Mo–Te pair (neutral atoms, isolated), state: lowest found, energy reference: free atoms; scalar-relativistic ωB97M-V (remark: not checked against measurements); interaction energy (0.8 Å apart): 620.6 eV; interaction energy (0.9 Å apart): 392.0 eV; interaction energy (1 Å apart): 257.4 eV; interaction energy (1.1 Å apart): 171.7 eV; interaction energy (1.2 Å apart): 115.1 eV; interaction energy (1.3 Å apart): 77.36 eV
hexagonal TlMgY [P-62m], r2SCAN-optimized geometry; GGA-PBEsol; mean Fermi velocity: 4.15 ×10⁵ m/s
amorphous SiO$_2$ with 4.1 OH per 100 Å² of surface, reaction Mo(CO)6 → Mo(CO)5* + CO at a full inhibitor layer of butyltrihydroxysilane (bound by Si(nBu)(OH)3 + H* → SiC4H11O2* + H2O; 2.8 per nm²), 1.45 nm² periodic slab model; optB88-vdW//r2SCAN+rVV10 (remark: not checked against measurements; one patch of a glass that a learned potential made; the slab has a lower form); reaction energy (from the separated reactants to the adsorbed products): 0.96 eV; reaction energy (from the separated reactants to the separated products): 1.41 eV
hydroxylated α-Al$_2$O$_3$(0001) (15.3 bridging OH/nm²), band of the O-H stretch of hydrogen-bonded OH bonded to two Al (the 3rd highest in wavenumber of 3 such; one mode per cell) at the reacting site after the step O-H* + MoF6 → O-MoF5* + HF, slab model with a cell area of 1.4 nm²; r2SCAN+rVV10 (remark: such values missed their lab check in r2SCAN+rVV10; the product may have lower forms; rough for a hydrogen-bonded group); anharmonic wavenumber (Morse estimate): 3461 cm-1
gas-phase dissociative electron attachment e⁻ + InH2(OSiMe3) → InH(OSiMe3)⁻ + H; PBE0-D3(BJ)//ωB97X-D3(BJ) (remark: not checked against measurements); thermochemical threshold energy at 0 K: 0.84 eV
binding of neutral C$_3$H$_4$O$_4$ to [Ti(OH)$_4$(H$_2$O)$_2$] in water yielding [TiO(C$_3$H$_2$O$_4$)(H$_2$O)$_3$] and 2 H$_2$O, ligand, in any protonation state: malonate; r2SCAN-D4/SMD//B3LYP-D4 with 12 explicit outer waters (remark: not checked against measurements, and ωB97M-V/SMD's mean absolute error on binding constants is 1.8 log units); log10 of the equilibrium constant at 25 °C: 9.4
second intermediate in the aqueous cleavage of the Si-As bond of SiH2(OH)-AsH2 (a cluster model of arsenic-doped silicon) by OH⁻, 3 further explicit waters, etchant at 1 mol/L, associative path; at this point: with the bond broken and a new group on the center; B3LYP-D4/C-PCM; Si-As distance (bond to the leaving group): 4.035 Å
gas-phase ion-pair formation e⁻ + GeMe3(OCH2CF3) → GeMe2(OCH2CF3)⁺ + CH3⁻ + e⁻; B2GP-PLYP-D3(BJ)//ωB97X-D3(BJ) (remark: not checked against measurements); thermochemical threshold energy at 0 K: 9.86 eV
the aqueous conversion of [MoO2(C2H5O2)(OH)(H2O)] (distorted octahedral, singlet, ligand bound by 1 alcohol O and 1 alcohol OH, protonated at coordinated alcohol O) to [MoO2(C2H6O2)(OH)2] (trigonal bipyramidal, singlet, ligand bound by 1 alcohol OH, protonated at alcohol O and coordinated alcohol O), balanced by liquid water; ligand, in any protonation state: ethylene glycol; ωB97M-V/SMD//B3LYP-D4 with no outer waters (remark: not checked against measurements); standard Gibbs energy change at 25 °C: 12.9 kJ/mol
amorphous Si$_3$N$_4$ with 4.3×10¹⁴ cm⁻² NH$_2$ and 4.3×10¹⁴ cm⁻² NH, reaction NH2* + iPrOH → OiPr* + NH3 (iPrOH = isopropanol), 1.16 nm² periodic slab model; r2SCAN+rVV10 (remark: not checked against measurements; its edge-sharing tetrahedra may be unusually reactive; one patch of a glass that a learned potential made; the slab has a lower form); reaction energy (from the separated reactants to the adsorbed products): -1.24 eV; reaction energy (from the separated reactants to the separated products): -0.71 eV; desorption energy of the gaseous product: 0.53 eV
CH$_2$OH* on γ-TiAl(110) with Al termination; optB88-vdW//rev-vdW-DF2 (remark: the same calculation in rev-vdW-DF2 missed its lab check); formation energy (against CH4(g), H2O(g) and H2(g)): 0.99 eV
monoclinic P21/c Hf$_{0.5}$Zr$_{0.5}$O$_2$ with 6.25% cation-site Gd doping and 1.56% of O sites vacant for charge compensation, in-plane lattice fixed to the polar phase's (001) plane at -3% biaxial strain, most stable orientation of this phase, one Hf$_{15}$Zr$_{15}$Gd$_2$O$_{63}$ special quasirandom structure; r2SCAN+rVV10; mean Bader charge of Gd: 2.18 e; mean Bader charge of Hf: 2.70 e; mean Bader charge of Zr: 2.67 e; mean Bader charge of O: -1.35 e
O adatom on Ir(211); rev-vdW-DF2; net Bader charge on the adsorbate: -0.75 e; work function change on adsorption (one adsorbate per 1.09 nm²): 0.17 eV; highest harmonic wavenumber of the adsorbate: 551 cm-1
Ga vacancy near the interface of Al2O3 on GaN(0001), d = 1.6 Å from interface 2 into GaN, (000-1) N-face of GaN abutting Al$_2$O$_3$, NN: 4 N; HSE (remark: one site in one model; a metastable level; the defect moves or rebonds away from this site; this method missed its lab check); transition level below conduction band of GaN (+1/0): 2.05 eV; transition level above valence band of amorphous Al2O3 (+1/0): 2.62 eV; transition level below conduction band of amorphous Al2O3 (+1/0): 2.82 eV
cubic C (carbon) [Fd-3m], Cu at a substitutional site, charge -1, spin 1, about C2v symmetry, nucleus: C with 3 C at 1.47 to 1.50 Å and 1 Cu at 1.77 Å, 1.77 Å from the atom with the most spin, mean of 2 alike; HSE; principal ¹³C hyperfine value (smallest in size): -0.01 MHz; principal ¹³C hyperfine value (middle in size): -0.72 MHz; principal ¹³C hyperfine value (largest in size): 23.9 MHz; core-polarization part of the isotropic ¹³C hyperfine coupling: -9.24 MHz
Mn–Sn pair (neutral atoms, isolated), unrestricted formalism, lowest electronic state obtained; scalar-relativistic PBE0 (remark: unlike r2SCAN's); net number of unpaired spins (1 Å apart): 3; net number of unpaired spins (1.2 Å apart): 1; net number of unpaired spins (1.4 Å apart): 5; net number of unpaired spins (1.6 Å apart): 3
amorphous In-Ga oxide (In:Ga = 1:5), O atom (of a hydroxyl; neighbours Ga at 1.91 Å (which has 4 O), Ga at 1.97 Å (5 O); H at 0.999 Å; 1.0 Å from the defect) at interstitial H (charge +1; as a hydroxyl; nearest metals Ga at 2.3 Å, Ga at 2.4 Å, Ga at 2.5 Å, In at 3.1 Å and In at 3.2 Å); r²SCAN (remark: not checked against measurements; a learned potential made the glass; without the cell's charged background, about 0.2 eV higher per unit of positive charge; with the core hole its sign may differ); initial-state O 1s binding-energy shift (relative to its element's mean in the defect-free film): 1.09 eV; initial-state O 1s binding-energy shift (relative to the same atom without the defect): 1.39 eV
gas-phase reaction AlCl2(O2CH) → AlHCl2 + CO2; transition-state theory on PBE0-D3(BJ) (remark: not checked against measurements); log10 of the high-pressure rate constant in s⁻¹ (200 °C): -6.4; log10 of the high-pressure rate constant in s⁻¹ (300 °C): -2.9; log10 of the high-pressure rate constant in s⁻¹ (400 °C): -0.4
gaseous MoCpH2⁻, quintet, anion of: (cyclopentadienyl)dihydridomolybdenum; B2GP-PLYP-D3(BJ)//ωB97X-D3(BJ) (remark: the singlet is spin-contaminated, so the true gap may differ much); electronic energy of the singlet relative to the quintet: 0.25 eV
reduced-density amorphous InGaZnO$_4$ (ρ = 4.75 g cm⁻³), O atom (bonded to 2 In and 1 Ga; 3.35 Å from the defect) at interstitial H (charge +1; as a hydroxyl; nearest metals Ga at 2.3 Å, Ga at 2.6 Å, In at 2.7 Å, Ga at 2.9 Å and Ga at 3.1 Å); r²SCAN (remark: not checked against measurements; a learned potential made the glass; includes a lasting rearrangement of the glass; without the cell's charged background, about 0.2 eV higher per unit of positive charge; with the core hole its sign may differ); initial-state O 1s binding-energy shift (relative to its element's mean in the defect-free film): 0.06 eV; initial-state O 1s binding-energy shift (relative to the same atom without the defect): -0.09 eV
cubic InPd [Pm-3m]; r2SCAN+SOC (remark: not checked against measurements); Fermi surface area summed over both spins: 33.8 Å⁻²; mean Fermi velocity: 11.8 ×10⁵ m/s; density of states at the Fermi level: 0.308 states/(eV atom)
4H-silicon carbide, F–F defect pair (F$_\text{i}$–F$_\text{C}$), 4H polytype, charge 0, on the C site with 4 Si at 1.89 Å, atom: Si with 1 F at 1.74 Å and 3 C at 1.83 to 1.85 Å, 1.7 Å from the defect; r2SCAN ΔSCF (remark: such values missed their lab check; the frozen core may make Si's shifts 10 to 20% too large; less sure, as charge may have moved towards the hole); core-level Si 2p binding-energy shift (relative to the same site in the perfect crystal): 0.37 eV; core-level Si 2p binding-energy shift (relative to the mean over Si's sites in the perfect crystal): 0.35 eV; final-state (screening) part of the Si 2p shift (relative to the same site in the perfect crystal): -0.44 eV
monoclinic HfO2 [P21/c], interstitial W; HSE (remark: a lower state may be missing; this method missed its lab check on levels); zero phonon line (hole capture at charge +2): 3.14 eV; relaxation energy (hole capture at charge +2): 0.89 eV; mean phonon energy (hole capture at charge +2): 59 meV; lower bound on the Huang Rhys factor (hole capture at charge +2): 15.2; classical barrier to nonradiative capture (hole capture at charge +2): 1.42 eV; emission peak if radiative (hole capture at charge +2): 2.25 eV
o-Hf$_{0.5}$Zr$_{0.5}$O$_2$(100)/a-SiO$_2$ heterostructure, O atom (bonded to 3 Si at 1.75 to 1.82 Å; 4.5 Å from the defect's centre; 5.1 Å into the amorphous SiO2 from the interface) at an O vacancy (charge +2; 3.3 Å into the amorphous SiO2 from the interface) in a stack; HSE06 ΔSCF (remark: atoms' shifts narrowly missed their lab check; one small model of the interface; the alloy is an ordered stand-in; includes this model's interface dipole); core-level O 1s binding-energy shift (relative to the mean line inside the orthorhombic Hf0.5Zr0.5O2 without the defect): 5.01 eV